DFT results

Q: What does DFT (r2SCAN) give for Ir substituting for Bi (6-fold site) in BiO2 in P-1 (1 in 12)?
A: The net spin magnetization integrated over the cell is 2 Bohr magnetons and the max. atomic spin moment ms is 0.919 Bohr magnetons.

Task: estimate the PBEsol+SOC result for the Se_Cl defect (site 1 of 2) in Fr2TaSCl5 in I4mm (1/20 substitution).
Answer: net spin magnetization integrated over the cell 1 Bohr magnetons, max. atomic spin moment ms 0.480 Bohr magnetons and largest orbital moment magnitude on any atom 0.415 Bohr magnetons

Task: estimate the DSH result for the As_Se defect (site 2 of 4) in Hf2SnS2Se4 in P3m1 (1/16 substitution) (remark: doubtful).
Answer: net spin magnetization integrated over the cell 0.000 Bohr magnetons and max. atomic spin moment ms 0.000 Bohr magnetons

Q: What does DFT (r2SCAN) give for the neutral F_i defect in cadmium hexafluorozirconate in Fm-3m (32-atom simulation cell)?
A: The net spin magnetization integrated over the cell is 1 Bohr magnetons and the max. atomic spin moment ms is 0.856 Bohr magnetons.

Task: estimate the hybrid DFT (HSE06) result for the neutral V_Cr defect (site 2 of 3) in pseudo-hollandite TlCr5S8 (28-atom simulation cell) (remark: not the ground state; doubtful: a reported test of magnetic order or of stability may not show what is said of it).
Answer: net spin magnetization integrated over the cell 24 Bohr magnetons and max. atomic spin moment ms 2.966 Bohr magnetons

Q: What does r2SCAN+rVV10 give for the neutral V_Zr defect (5-fold site) in Zr2N2O in C2/m (30-atom simulation cell)?
A: The net spin magnetization integrated over the cell is 2 Bohr magnetons and the max. atomic spin moment ms is 0.435 Bohr magnetons.

Task: estimate the MS0 result for the In_Hg defect in CsNaHgS2 in Cmme (1/6 substitution).
Answer: net spin magnetization integrated over the cell 1 Bohr magnetons and max. atomic spin moment ms 0.250 Bohr magnetons

Q: What does LDA+U give for the In_Pt defect in Sr3CuPtO6 in C2/c (1/4 substitution) (remark: not the ground state)?
A: The net spin magnetization integrated over the cell is 3.025 Bohr magnetons and the max. atomic spin moment ms is 0.562 Bohr magnetons.